GGA-PBEsol predicts that ordered Sn1.5GeSi0.5N4 (#12) (-1% uniaxial strain along [001]) has an electron effective mass m* of 0.16 m_0. MS2 predicts that an atomically thin sheet of Ta2SiSe2 (on the lattice of Ta2SiS2) has a calculated Eg of 0.00 eV. DFT-LDA gives ordered Ge0.75Si0.25 (#187) (-2% uniaxial strain along [0001]) an E_strain of 4.771 meV/atom and an applied uniaxial stress (σ > 0 for tension) of -3.627 GPa. GGA-PBE predicts that Li4Y3GaSe8 (R3m) has a calculated density of 3.638 g/cm^3, an average nearest-neighbor distance ⟨dNN⟩ of 2.547 Å, an a-axis lattice constant of 8.765 Å, a unit cell dimension c of 20.50 Å and an average of the 4 shortest interatomic distances from the Y site of 2.740 Å. GGA-PBE predicts that CrVLi2O4 (#12) (-1.5% uniaxial strain along [001]) has a largest single-site spin moment (m_max) of 2.558 Bohr magnetons, an E_strain of 1.529 meV/atom and an applied uniaxial stress (σ > 0 for tension) of -3.248 GPa. GGA-PBEsol gives Bi2VSr (#139) (-1.5% biaxial strain in the (001) plane) a magnetization M of 0.70 Bohr magnetons per atom. r²SCAN gives NiCo7 (#25) (-0.75% biaxial strain in the (001) plane) a mean density of states in a window of roughly ±0.2 eV centred on EF of 0.764 states/eV per atom, a spin polarisation near the Fermi level of -68.53 %, a largest single-site spin moment (m_max) of 1.831 Bohr magnetons, an E_strain of 1.321 meV/atom and an average in-plane normal stress (+ tensile, − compressive) of -2.851 GPa. GGA-PBEsol predicts that GaInO3 (#155) has an electron effective mass m* of 0.18 m_0. mBJ predicts that HfZr3O8 (Amm2) (+2.25% uniaxial strain along [010]) has a calculated Eg (direct) of 5.061 eV. GW (G0W0@PBE) gives ordered Si0.5Sn0.5 (#186) a calculated Eg (direct) of 0.575 eV. PET-OMat-S (machine-learned potential) predicts that ordered Hf0.75Zr0.25 (#25) (-2.4% biaxial strain in the (010) plane) has an E_strain of 16.75 meV/atom and an average in-plane normal stress (+ tensile, − compressive) of -5.020 GPa. DFT-LDA gives GaTlS2 (#187) (remark: doubtful: the gap is so narrow that the bands may be inverted) an electron effective mass m* of 0.06 m_0. SevenNet-l3i5+D3(BJ) (machine-learned potential) gives an atomically thin sheet of BiSbI6 (+0.8% biaxial strain in its plane) a lowest optical phonon frequency at Γ (imaginary shown as negative) of 29.17 cm⁻¹. GGA-PBE gives PbCuTe2 (P4/mmm) (remark: doubtful: it includes the strain energy of another functional's geometry) a ΔEf of 0.09 eV atom⁻¹. PBE+U predicts that Mn4TbSrO7 (#9) has an average volume per atom of 14.3 Å³ per atom. SevenNet-0+D3(BJ) (machine-learned potential) gives Cu7InO4 (#10) (+1.5% uniaxial strain along [001]) (remark: doubtful: it relaxed to a cell whose proportions differ from the given one's by over 8%) an average volume per atom of 13.1 Å³ per atom.